Formula  System  Theory  Remark  Result
amorphous In2O3 (a-In2O3)  In atom (bonded to 5 O at 2.08 to 2.23 Å) (the higher in coupling of 2 such), melt-quench model no. 4, without defects  HSE06 on r²SCAN geometries  such values missed their lab check, which had only other elements; a learned potential made the glass  C_Q(¹¹⁵In) 71 MHz
Ti adatom on free-standing 1L 1H-WS2 with one V_W point defect  at its adsorption site  r²SCAN+rVV10  the spin state depends on the k-mesh  Hirshfeld magnetic moment of Ti 0.31 μB; total spin moment M_tot 2 μB